HSE06 predicts that Ba$_{6}$Au$_{3}$SbAs$_{2}$ in Immm has a bulk elastic modulus of 35 GPa.